[DFT (PBEsol)] wurtzite GaN alloyed with Zn and Si at 16.7% and 16.7% of the cation sites, respectively, (0001) film, -2% biaxial strain, one Ga32Zn8Si8N48 SQS, single-domain (remark: not checked against measurements): elastic constant C11 = 370 GPa, elastic constant C12 = 157 GPa, elastic constant C13 = 106 GPa, elastic constant C33 = 415 GPa, elastic constant C44 = 86 GPa
[DFT (PBEsol)] polar orthorhombic (space group No. 29, Pca2_1) HfO2 containing V on 12.5% of cation sites and compensating cation-site vacancies on 3.12% of cation sites, fully relaxed (zero stress), one Hf27V4O64 SQS realization, single ferroelectric domain, Voigt axes 1 ∥ long lattice vector and 3 ∥ P counted from fluorite (remark: not checked against measurements): elastic constant C11 = 265 GPa, elastic constant C22 = 331 GPa, elastic constant C33 = 324 GPa, elastic constant C23 = 117 GPa, elastic constant C13 = 78 GPa, elastic constant C12 = 112 GPa
[DFT (PBEsol)] polar orthorhombic (Pca21) ZrO2 with In on 6.25% of the cation sites and compensating vacancies on 1.56% of the O sites, (001) film at -2% biaxial strain, one quasi-random Zr30In2O63 cell, single domain, axis 1 the long one and 3 along the polarization as counted from fluorite (remark: not checked against measurements): elastic constant C11 = 409 GPa, elastic constant C22 = 373 GPa, elastic constant C33 = 395 GPa, elastic constant C23 = 148 GPa, elastic constant C13 = 137 GPa, elastic constant C12 = 189 GPa
[HSE06 hybrid DFT] wurtzite Al0.75Sc0.25N alloyed with B at 2.08% of the cation sites, stress-free, Al35Sc12BN48 SQS supercell, one configuration, monodomain (remark: not checked against measurements): elastic constant C11 = 336 GPa, elastic constant C12 = 151 GPa, elastic constant C13 = 132 GPa, elastic constant C33 = 246 GPa, elastic constant C44 = 110 GPa